Relaxed structures from a DFT study of Si on Ga's site near the interface of SiO2 on the polar faces of GaN

They can include metastable forms and reference structures, such as a clean host or a free molecule. Learned potentials proposed many of the starting structures, and made any amorphous part.

A periodic cell (Ga78H6N75O73Si34, charge +2, net moment 1 μB), relaxed in r2SCAN:
266
Lattice="11.4786 0 0 -0.4415 11.4701 0 0.483 -0.349 25.1699" pbc="T T T"
N 2.286 8.855 0.42
N 8.459 7.199 0.502
N 4.589 11.132 0.587
N 9.376 4.185 0.694
N 6.248 4.878 0.738
N 3.208 5.735 0.705
N 0.109 6.483 0.698
N 5.405 8.012 0.7
N 1.877 0.468 0.837
N 0.998 3.473 0.837
N 10.699 9.566 0.815
N 7.72 10.368 0.838
N 10.308 1.196 0.893
N 7.194 1.933 0.886
N 4.101 2.734 0.952
Ga 4.045 9.374 1.137
Ga 8.013 5.43 1.246
Ga 1.865 7.067 1.233
Ga 10.254 7.738 1.233
Ga 3.703 0.897 1.319
Ga 11.115 4.745 1.344
Ga 4.983 6.175 1.321
Ga 7.223 8.561 1.262
Ga 1.014 10.101 1.294
Ga 6.753 0.124 1.356
Ga 8.974 2.435 1.422
Ga 2.747 3.996 1.417
Ga 0.554 1.71 1.485
Ga 5.872 3.182 1.507
Ga 9.456 10.901 1.476
N 8.052 5.497 3.247
N 1.883 7.051 3.231
N 10.243 7.783 3.234
N 4.062 9.344 3.207
N 6.743 0.132 3.328
N 3.662 0.903 3.316
N 11.138 4.728 3.313
N 4.971 6.249 3.315
N 7.193 8.548 3.273
N 1.005 10.08 3.267
N 0.573 1.683 3.413
N 8.943 2.441 3.384
N 5.855 3.192 3.428
N 2.753 3.98 3.357
N 9.412 10.853 3.407
Ga 5.396 8.062 3.581
Ga 3.177 5.768 3.921
Ga 0.105 6.524 3.891
Ga 8.514 7.249 3.912
Ga 2.309 8.817 3.899
Ga 10.73 9.547 3.936
Ga 7.634 10.348 3.942
Ga 4.537 11.117 3.927
Ga 1.899 0.385 3.953
Ga 10.282 1.177 4.016
Ga 7.185 1.909 4
Ga 4.069 2.686 3.991
Ga 0.986 3.476 3.988
Ga 9.372 4.239 3.954
Ga 6.324 4.984 3.957
N 1.887 0.38 5.916
N 7.167 1.912 5.944
N 0.984 3.46 5.926
N 9.36 4.246 5.913
N 6.31 4.983 5.911
N 3.196 5.752 5.875
N 0.12 6.52 5.874
N 8.515 7.262 5.883
N 2.314 8.824 5.869
N 10.732 9.556 5.899
N 7.634 10.345 5.907
N 4.54 11.117 5.9
N 10.279 1.166 5.97
N 4.068 2.7 5.951
N 5.417 8.046 6.424
Ga 8.933 2.453 6.541
Ga 11.138 4.728 6.533
Ga 4.941 6.147 6.51
Ga 1.887 7.034 6.506
Ga 10.279 7.788 6.543
Ga 7.301 8.58 6.508
Ga 4.011 9.398 6.496
Ga 6.749 0.136 6.573
Ga 3.632 0.909 6.56
Ga 0.585 1.673 6.569
Ga 5.852 3.198 6.563
Ga 2.726 3.979 6.563
Ga 8.052 5.501 6.599
Ga 0.988 10.091 6.58
Ga 9.419 10.833 6.551
Si 5.424 8.047 8.285
N 1.921 7.042 8.433
N 6.756 0.134 8.53
N 3.651 0.875 8.513
N 0.604 1.661 8.527
N 8.911 2.451 8.469
N 5.833 3.258 8.513
N 2.728 4.024 8.506
N 11.133 4.712 8.477
N 5 6.366 8.546
N 10.219 7.796 8.499
N 7.088 8.532 8.549
N 4.178 9.259 8.549
N 9.407 10.786 8.503
N 8.015 5.513 8.562
N 1.027 10.075 8.559
Ga 10.258 1.164 9.025
Ga 0.136 6.517 9.011
Ga 7.156 1.958 9.147
Ga 4.046 2.72 9.081
Ga 9.366 4.216 9.141
Ga 1.905 0.391 9.246
Ga 0.971 3.458 9.201
Ga 3.203 5.79 9.211
Ga 8.472 7.274 9.238
Ga 2.335 8.771 9.172
Ga 10.74 9.533 9.226
Ga 7.645 10.338 9.205
Ga 4.558 11.121 9.164
Ga 6.262 5.01 9.28
N 10.226 1.176 10.898
N 0.228 6.519 10.871
N 3.982 2.749 10.96
N 7.121 1.943 11.091
N 9.349 4.207 11.075
N 3.232 5.761 11.123
N 2.385 8.79 11.098
N 7.736 10.346 11.139
N 4.536 11.136 11.126
N 0.892 3.425 11.221
N 8.498 7.271 11.195
N 1.927 0.402 11.292
N 6.207 4.949 11.274
N 10.788 9.479 11.261
Ga 11.099 4.841 11.623
Ga 4.102 9.358 11.588
Ga 6.803 0.152 11.737
Ga 0.424 1.564 11.73
Ga 8.921 2.414 11.678
Ga 10.353 7.583 11.7
N 5.475 8.057 11.74
Ga 9.54 10.908 11.703
Ga 3.744 1.044 11.772
Ga 5.716 3.1 11.75
Ga 2.707 3.983 11.811
Ga 8.014 5.443 11.797
Ga 1.89 6.993 11.809
Ga 1.091 10.033 11.929
Ga 7.338 8.625 12
Ga 4.893 6.189 12.057
O 10.615 6.063 13.056
O 10.961 0.337 13.194
O 4.892 2.031 13.216
H 2.746 3.952 13.335
H 1.682 6.929 13.316
O 8.936 1.994 13.436
O 6.21 11.243 13.46
O 8.178 5.32 13.579
O 1.519 9.773 13.653
O 7.534 8.95 13.775
O 4.813 6.311 13.874
Si 9.834 0.954 14.278
Si 9.603 5.593 14.266
Si 7.108 10.365 14.47
Si 4.971 2.432 14.829
O 8.508 11.165 14.795
O 6.069 3.644 14.87
O 10.159 4.254 14.947
O 3.182 8.082 14.905
Si 2.409 9.505 14.961
O 3.577 10.646 14.961
Si 3.925 6.676 15.193
O 3.516 2.924 15.328
O 9.633 6.838 15.293
O 2.809 5.496 15.371
O 10.608 1.703 15.471
O 5.453 1.206 15.748
O 0.992 3.52 15.704
O 6.117 10.245 15.754
Si 10.905 3.228 15.951
Si 2.504 4.019 15.967
O 7.374 5.856 16.036
Si 4.749 11.09 16.002
Si 6.782 4.328 16.17
O 1.542 9.585 16.303
Si 8.524 6.955 16.458
O 4.779 6.814 16.592
O 7.908 3.308 16.708
O 8.193 8.532 16.672
O 10.506 9.879 16.856
O 5.617 4.456 17.295
O 10.351 3.375 17.479
O 2.657 4.08 17.549
Si 0.498 9.601 17.513
Si 9.033 9.657 17.505
O 4.217 10.826 17.5
O 8.119 10.978 17.692
Si 5.274 5.935 17.892
O 9.122 6.472 17.88
Si 8.822 3.211 18.057
O 0.533 8.17 18.291
O 0.908 10.798 18.544
O 6.609 6.429 18.709
O 8.584 1.823 18.829
Si 2.748 4.861 18.945
Si 4.878 -0.161 19.033
Si 8.014 0.324 19
O 4.07 5.806 18.954
O 9.393 9.199 19.024
O 6.422 0.288 19.143
O 8.356 4.363 19.106
Si 8.143 5.971 19.076
O 1.457 5.805 19.189
O 3.99 1.172 19.304
Si 0.999 7.305 19.582
O 2.88 3.668 20.003
O 4.036 10.054 20.008
Si 1.192 -0.136 20.073
O 2.277 8.048 20.236
O 1.634 1.404 20.3
Si 3.11 2.106 20.305
O 8.146 11.082 20.348
Si 9.431 10.11 20.373
O 8.608 6.623 20.472
O 10.696 11.102 20.512
O 11.244 7.152 20.649
Si 2.875 9.381 20.928
O 1.688 10.469 21.065
Si 9.783 7.375 21.291
O 9.47 8.955 21.494
O 3.938 2.202 21.692
O 5.359 0.046 22.3
O 3.249 8.938 22.463
Si 4.83 1.473 22.794
O 9.685 6.755 22.823
O 5.726 8.96 23.43
O 4.922 4.46 23.504
O 11.068 4.566 23.533
O 2.32 5.037 23.548
O 1.11 7.644 23.495
O 6.046 2.223 23.58
O 9.751 2.215 23.621
O 8.367 4.428 23.635
O 1.121 1.202 23.724
O 6.974 6.554 23.651
Si 2.271 8.706 23.746
Ga 5.61 10.71 23.738
O 7.797 -0.248 23.796
O 4.279 6.902 23.799
O 8.311 8.622 23.85
O 9.924 10.641 23.823
Ga 6.609 3.988 23.936
Ga 0.75 5.893 23.889
Si 8.537 7.032 23.92
O 1.611 10.195 23.87
O 3.712 0.999 23.951
Si 9.79 3.758 24.033
Ga 10.855 0.891 24.074
Si 3.771 5.373 24.066
Si 5.737 7.547 24.074
Si 2.304 0.275 24.238
Si 8.453 10.165 24.224
H 7.651 1.558 25.028
H 1.488 3.069 24.982
H 11.127 9.339 24.967
H 4.67 2.413 25.106

A periodic cell (Ga78H6N75O73Si34, charge +3), relaxed in r2SCAN:
266
Lattice="11.4786 0 0 -0.4415 11.4701 0 0.483 -0.349 25.1699" pbc="T T T"
N 2.291 8.858 0.421
N 8.462 7.206 0.506
N 4.593 11.136 0.594
N 9.381 4.191 0.698
N 6.252 4.885 0.739
N 3.214 5.737 0.709
N 0.114 6.486 0.7
N 5.407 8.017 0.701
N 1.884 0.472 0.837
N 1.003 3.477 0.843
N 10.703 9.57 0.819
N 7.724 10.373 0.841
N 10.314 1.198 0.898
N 7.198 1.938 0.889
N 4.104 2.734 0.948
Ga 4.048 9.375 1.146
Ga 1.869 7.071 1.238
Ga 10.259 7.742 1.237
Ga 3.707 0.899 1.331
Ga 11.12 4.749 1.35
Ga 8.02 5.437 1.254
Ga 4.988 6.183 1.33
Ga 7.226 8.566 1.269
Ga 1.017 10.104 1.3
Ga 6.76 0.129 1.367
Ga 8.98 2.441 1.427
Ga 2.751 3.999 1.424
Ga 0.56 1.713 1.489
Ga 5.875 3.187 1.507
Ga 9.46 10.903 1.481
N 1.889 7.055 3.236
N 10.249 7.786 3.239
N 4.067 9.348 3.21
N 6.748 0.136 3.334
N 3.668 0.907 3.321
N 11.144 4.733 3.32
N 8.058 5.501 3.252
N 4.976 6.254 3.32
N 7.198 8.552 3.277
N 1.011 10.084 3.272
N 0.578 1.687 3.418
N 8.949 2.446 3.389
N 5.86 3.198 3.428
N 2.76 3.984 3.363
N 9.417 10.857 3.412
Ga 5.402 8.068 3.594
Ga 3.183 5.773 3.928
Ga 0.111 6.529 3.897
Ga 8.519 7.255 3.919
Ga 2.315 8.821 3.906
Ga 10.735 9.55 3.941
Ga 4.542 11.119 3.935
Ga 1.904 0.388 3.959
Ga 10.287 1.181 4.022
Ga 7.19 1.914 4.003
Ga 4.077 2.69 3.996
Ga 0.993 3.481 3.993
Ga 9.378 4.244 3.96
Ga 6.329 4.988 3.963
Ga 7.638 10.351 3.951
N 1.891 0.386 5.922
N 7.173 1.917 5.947
N 0.991 3.465 5.936
N 9.368 4.251 5.921
N 6.314 4.988 5.916
N 3.202 5.757 5.884
N 0.126 6.524 5.883
N 8.52 7.267 5.888
N 2.32 8.829 5.876
N 10.737 9.56 5.904
N 7.638 10.347 5.911
N 4.544 11.12 5.904
N 10.284 1.17 5.975
N 4.074 2.704 5.957
N 5.423 8.049 6.448
Ga 8.938 2.456 6.546
Ga 11.144 4.733 6.537
Ga 4.951 6.161 6.521
Ga 1.894 7.039 6.51
Ga 10.282 7.793 6.547
Ga 7.3 8.582 6.522
Ga 4.022 9.398 6.509
Ga 6.754 0.139 6.576
Ga 3.639 0.912 6.564
Ga 0.589 1.675 6.575
Ga 5.86 3.204 6.566
Ga 2.737 3.985 6.565
Ga 8.056 5.508 6.604
Ga 0.993 10.095 6.583
Ga 9.421 10.835 6.556
Si 5.429 8.054 8.343
N 1.924 7.048 8.446
N 6.761 0.139 8.53
N 3.654 0.883 8.518
N 0.607 1.667 8.535
N 8.917 2.455 8.474
N 5.838 3.263 8.516
N 2.732 4.03 8.52
N 11.14 4.717 8.489
N 10.227 7.8 8.507
N 7.104 8.538 8.547
N 4.173 9.272 8.544
N 9.411 10.792 8.507
N 8.021 5.518 8.568
N 4.999 6.362 8.552
N 1.029 10.084 8.562
Ga 10.261 1.166 9.034
Ga 0.14 6.525 9.012
Ga 7.161 1.959 9.149
Ga 4.057 2.72 9.079
Ga 9.367 4.22 9.146
Ga 0.975 3.458 9.206
Ga 3.212 5.798 9.207
Ga 8.475 7.28 9.249
Ga 2.341 8.787 9.172
Ga 10.744 9.542 9.232
Ga 7.647 10.342 9.212
Ga 4.563 11.126 9.17
Ga 1.909 0.396 9.254
Ga 6.268 5.015 9.288
N 10.227 1.18 10.906
N 0.225 6.527 10.882
N 3.979 2.755 10.964
N 7.122 1.95 11.092
N 9.355 4.207 11.081
N 3.227 5.766 11.142
N 2.393 8.807 11.098
N 7.738 10.352 11.143
N 4.537 11.136 11.123
N 0.892 3.428 11.242
N 8.509 7.274 11.203
N 1.929 0.408 11.3
N 6.212 4.951 11.276
N 10.794 9.488 11.262
N 5.491 8.045 11.524
Ga 4.17 9.311 11.542
Ga 11.097 4.848 11.639
Ga 6.795 0.154 11.732
Ga 8.918 2.414 11.688
Ga 10.345 7.603 11.709
Ga 9.533 10.904 11.711
Ga 3.753 1.035 11.77
Ga 0.42 1.555 11.751
Ga 5.722 3.114 11.756
Ga 2.719 3.99 11.789
Ga 8.014 5.454 11.799
Ga 1.899 7.023 11.766
Ga 1.101 10.038 11.933
Ga 4.937 6.279 12.026
Ga 7.26 8.611 11.959
O 10.641 6.059 13.075
O 10.966 0.345 13.201
O 4.894 2.028 13.207
H 2.728 3.949 13.331
H 1.659 6.97 13.296
O 8.939 1.995 13.444
O 6.222 11.278 13.465
O 8.198 5.299 13.576
O 7.498 8.96 13.741
O 1.463 9.749 13.668
O 4.793 6.249 13.856
Si 9.831 0.948 14.285
Si 9.615 5.583 14.276
Si 7.103 10.368 14.461
Si 4.967 2.422 14.82
O 8.514 11.146 14.788
O 6.072 3.626 14.874
O 3.155 8.042 14.852
Si 2.388 9.475 14.949
O 10.167 4.249 14.965
O 3.563 10.606 14.951
Si 3.907 6.64 15.155
O 3.505 2.926 15.294
O 2.757 5.477 15.311
O 9.627 6.834 15.293
O 10.585 1.688 15.495
O 5.413 1.188 15.745
O 0.983 3.476 15.718
O 6.108 10.243 15.743
Si 2.484 4.004 15.947
Si 10.89 3.21 15.972
O 7.361 5.852 16.027
Si 4.729 11.067 15.993
Si 6.782 4.319 16.171
O 1.548 9.53 16.308
Si 8.514 6.95 16.454
O 4.736 6.772 16.57
O 7.911 3.305 16.71
O 8.183 8.528 16.66
O 10.504 9.863 16.853
O 5.616 4.444 17.296
O 10.345 3.368 17.499
O 2.674 4.118 17.52
Si 0.492 9.578 17.511
Si 9.026 9.65 17.496
O 4.204 10.795 17.493
O 8.118 10.976 17.683
Si 5.266 5.923 17.884
O 9.11 6.468 17.876
Si 8.812 3.207 18.069
O 0.518 8.154 18.301
O 0.913 10.779 18.532
O 6.599 6.434 18.692
O 8.567 1.819 18.836
Si 2.746 4.867 18.936
Si 4.869 -0.176 19.02
Si 8.005 0.315 18.993
O 4.069 5.809 18.957
O 9.376 9.186 19.016
O 6.411 0.274 19.127
O 8.338 4.363 19.109
Si 8.131 5.971 19.075
O 1.453 5.798 19.195
O 3.98 1.16 19.276
Si 0.989 7.295 19.593
O 2.877 3.651 19.968
O 4.027 10.059 20.019
Si 1.178 -0.15 20.057
O 2.268 8.039 20.247
O 1.62 1.393 20.274
Si 3.094 2.089 20.271
O 8.13 11.07 20.342
Si 9.417 10.1 20.363
O 8.595 6.622 20.472
O 10.682 11.094 20.488
O 11.237 7.136 20.657
Si 2.861 9.378 20.929
O 1.672 10.466 21.062
Si 9.773 7.37 21.291
O 9.467 8.951 21.49
O 3.915 2.179 21.667
O 5.422 0.073 22.298
O 3.247 8.956 22.47
Si 4.814 1.481 22.776
O 9.683 6.756 22.826
O 5.716 8.965 23.431
O 4.926 4.457 23.501
O 11.077 4.561 23.534
O 1.119 7.637 23.492
O 9.75 2.215 23.633
O 6.021 2.256 23.555
O 8.379 4.431 23.63
O 2.324 5.027 23.554
O 1.128 1.21 23.729
O 6.976 6.552 23.658
O 7.795 -0.24 23.802
O 4.289 6.892 23.791
O 8.301 8.628 23.849
Si 2.268 8.709 23.752
O 9.924 10.646 23.825
Ga 5.61 10.71 23.767
O 3.721 0.966 23.926
Ga 6.625 4.033 23.941
Ga 0.754 5.891 23.891
Si 8.539 7.04 23.925
O 1.594 10.192 23.877
Si 9.798 3.759 24.037
Ga 10.861 0.894 24.075
Si 3.77 5.372 24.074
Si 5.74 7.552 24.077
Si 2.301 0.27 24.241
Si 8.454 10.17 24.228
H 7.671 1.558 25.032
H 1.491 3.075 24.988
H 11.131 9.344 24.972
H 4.667 2.413 25.103

A periodic cell (Ga78H6N75O73Si34, charge +1), relaxed in HSE06:
266
Lattice="11.4786 0 0 -0.4415 11.4701 0 0.483 -0.349 25.1699" pbc="T T T"
N 8.459 7.217 0.519
N 2.305 8.863 0.454
N 4.593 11.131 0.625
N 9.381 4.198 0.721
N 3.222 5.748 0.734
N 0.12 6.496 0.737
N 5.411 8.024 0.707
N 6.247 4.893 0.761
N 10.71 9.578 0.845
N 1.892 0.474 0.864
N 10.312 1.202 0.925
N 7.195 1.938 0.921
N 1.01 3.482 0.867
N 7.719 10.366 0.868
N 4.109 2.734 0.985
Ga 4.072 9.364 1.221
Ga 8.012 5.448 1.27
Ga 1.882 7.078 1.274
Ga 10.253 7.749 1.26
Ga 7.2 8.559 1.327
Ga 1.031 10.102 1.321
Ga 6.757 0.125 1.397
Ga 3.719 0.896 1.363
Ga 8.977 2.446 1.446
Ga 2.763 4.01 1.446
Ga 11.123 4.754 1.37
Ga 4.997 6.214 1.376
Ga 0.563 1.716 1.505
Ga 5.878 3.2 1.536
Ga 9.454 10.903 1.503
N 4.089 9.33 3.231
N 11.146 4.734 3.333
N 8.056 5.508 3.271
N 4.983 6.266 3.323
N 1.898 7.058 3.268
N 10.247 7.786 3.258
N 7.19 8.546 3.288
N 1.022 10.079 3.293
N 6.75 0.129 3.366
N 3.678 0.899 3.35
N 0.582 1.687 3.431
N 8.95 2.448 3.403
N 2.766 3.99 3.385
N 9.416 10.854 3.433
N 5.866 3.204 3.455
Ga 0.117 6.533 3.904
Ga 8.504 7.272 3.939
Ga 5.412 8.061 3.902
Ga 2.348 8.827 3.933
Ga 10.743 9.549 3.948
Ga 1.909 0.386 3.967
Ga 10.288 1.18 4.026
Ga 7.19 1.912 4.011
Ga 4.081 2.689 4.005
Ga 0.998 3.483 3.999
Ga 9.373 4.251 3.963
Ga 6.312 5.01 3.982
Ga 3.216 5.782 3.952
Ga 7.635 10.322 3.973
Ga 4.542 11.087 3.964
N 1.895 0.383 5.926
N 0.999 3.467 5.936
N 9.369 4.252 5.919
N 6.296 5.018 5.945
N 3.235 5.772 5.914
N 0.122 6.528 5.885
N 8.496 7.287 5.918
N 5.424 8.057 5.883
N 2.358 8.832 5.913
N 10.752 9.559 5.908
N 7.632 10.319 5.945
N 4.545 11.084 5.946
N 10.286 1.165 5.979
N 7.171 1.925 5.953
N 4.077 2.694 5.962
Ga 8.941 2.457 6.532
Ga 11.147 4.734 6.527
Ga 1.898 7.04 6.499
Ga 10.267 7.797 6.534
Ga 9.418 10.82 6.54
Ga 6.758 0.138 6.56
Ga 3.649 0.893 6.553
Ga 0.597 1.675 6.564
Ga 5.854 3.225 6.55
Ga 2.752 3.996 6.552
Ga 8.055 5.511 6.587
Ga 4.987 6.296 6.557
Ga 7.17 8.547 6.553
Ga 4.122 9.303 6.557
Ga 1.018 10.085 6.574
N 1.92 7.042 8.43
N 6.768 0.147 8.52
N 3.656 0.874 8.509
N 0.616 1.662 8.525
N 8.923 2.452 8.462
N 5.838 3.26 8.502
N 2.738 4.022 8.496
N 11.143 4.712 8.473
N 10.234 7.802 8.493
N 9.424 10.788 8.496
N 8.031 5.508 8.554
N 5.029 6.423 8.581
N 7.055 8.517 8.577
N 4.236 9.212 8.601
N 1.038 10.079 8.557
Ga 10.269 1.167 9.005
Ga 0.142 6.517 8.997
Ga 7.165 1.966 9.123
Ga 4.054 2.72 9.058
Ga 9.377 4.215 9.124
Ga 2.332 8.769 9.15
Ga 4.571 11.131 9.128
Ga 1.914 0.39 9.236
Ga 0.981 3.46 9.183
Ga 6.275 5.003 9.245
Ga 3.205 5.787 9.174
Ga 8.496 7.27 9.201
Si 5.46 8.035 9.177
Ga 10.753 9.537 9.212
Ga 7.66 10.35 9.164
N 10.236 1.181 10.879
N 3.987 2.75 10.937
N 0.219 6.521 10.86
N 5.485 8.049 10.992
N 7.123 1.963 11.066
N 9.354 4.205 11.061
N 3.22 5.763 11.085
N 2.373 8.792 11.091
N 7.742 10.373 11.099
N 4.541 11.147 11.101
N 0.895 3.428 11.204
N 6.214 4.958 11.242
N 8.504 7.269 11.164
N 10.791 9.48 11.246
N 1.935 0.402 11.285
Ga 4.125 9.342 11.408
Ga 11.101 4.842 11.6
Ga 6.806 0.172 11.695
Ga 3.75 1.046 11.747
Ga 0.434 1.569 11.7
Ga 8.925 2.412 11.653
Ga 5.714 3.113 11.72
Ga 10.348 7.59 11.674
Ga 9.546 10.91 11.668
Ga 2.714 3.987 11.777
Ga 8.021 5.444 11.768
Ga 1.886 6.991 11.785
Ga 7.277 8.625 11.829
Ga 4.903 6.251 11.914
Ga 1.093 10.035 11.93
O 10.608 6.054 13.039
O 10.974 0.336 13.16
O 4.871 2.046 13.194
H 2.754 3.934 13.303
H 1.668 6.922 13.295
O 6.639 -0.133 13.428
O 8.936 1.966 13.404
O 8.177 5.306 13.55
O 7.299 8.933 13.618
O 4.786 6.484 13.715
O 1.471 9.761 13.665
Si 9.826 0.912 14.23
Si 9.596 5.575 14.239
Si 7.051 10.358 14.369
O 8.509 11.078 14.67
Si 4.947 2.415 14.807
O 6.043 3.629 14.867
O 10.144 4.235 14.924
O 3.12 8.06 14.932
Si 2.373 9.49 14.959
O 3.549 10.618 14.964
Si 3.932 6.677 15.088
O 2.855 5.454 15.245
O 3.494 2.891 15.319
O 9.618 6.814 15.273
O 10.575 1.669 15.44
O 0.975 3.498 15.645
O 5.418 1.187 15.726
O 6.106 10.244 15.687
Si 10.89 3.195 15.909
Si 2.486 4.019 15.9
O 7.378 5.816 16.023
Si 4.737 11.069 15.977
Si 6.773 4.295 16.16
O 1.517 9.584 16.306
Si 8.517 6.925 16.442
O 4.801 6.757 16.49
O 7.897 3.272 16.689
O 8.185 8.501 16.655
O 10.489 9.853 16.852
O 5.619 4.427 17.291
O 10.343 3.342 17.44
O 2.596 4.152 17.478
Si 0.479 9.584 17.515
Si 9.014 9.631 17.491
O 4.252 10.793 17.489
O 8.1 10.952 17.673
Si 5.27 5.924 17.828
O 9.116 6.451 17.862
Si 8.818 3.186 18.029
O 0.526 8.157 18.299
O 0.885 10.787 18.536
O 6.602 6.414 18.661
O 8.58 1.802 18.803
Si 2.743 4.868 18.9
O 4.056 5.825 18.88
Si 4.885 -0.195 19.024
Si 8.012 0.304 18.983
O 9.378 9.192 19.01
O 6.425 0.261 19.148
O 8.352 4.344 19.072
Si 8.131 5.951 19.051
O 1.457 5.794 19.216
O 3.995 1.135 19.28
Si 0.984 7.293 19.595
O 2.923 3.639 19.911
O 4.033 10.03 20.004
Si 1.192 -0.145 20.065
O 2.257 8.042 20.245
O 1.647 1.395 20.275
Si 3.129 2.087 20.274
O 8.158 11.08 20.329
O 8.593 6.602 20.445
Si 9.432 10.098 20.36
O 10.7 11.083 20.505
O 11.219 7.135 20.645
Si 2.871 9.367 20.936
O 1.693 10.466 21.049
Si 9.755 7.357 21.286
O 9.455 8.939 21.471
O 3.952 2.192 21.66
O 5.348 0.053 22.352
O 3.243 8.925 22.463
Si 4.823 1.491 22.805
O 9.642 6.757 22.814
O 5.723 8.972 23.44
O 4.932 4.504 23.516
O 1.133 7.654 23.536
O 9.785 2.243 23.642
O 6.032 2.258 23.576
O 11.061 4.609 23.568
O 2.335 5.047 23.583
O 8.368 4.43 23.664
O 6.97 6.574 23.67
O 7.79 -0.239 23.839
O 1.12 1.187 23.762
O 4.27 6.93 23.83
Si 2.304 8.704 23.783
Ga 5.605 10.716 23.788
Ga 0.774 5.906 23.938
Si 8.526 7.054 23.943
O 8.315 8.641 23.853
O 1.669 10.206 23.89
O 9.91 10.655 23.859
O 3.697 1.054 23.959
Ga 6.606 4.013 23.969
Ga 10.854 0.897 24.113
Si 9.795 3.781 24.064
Si 3.782 5.397 24.104
Si 5.736 7.568 24.104
Si 2.321 0.285 24.271
Si 8.444 10.172 24.266
H 1.505 3.078 25.015
H 11.136 9.351 25
H 7.652 1.552 25.067
H 4.667 2.4 25.139
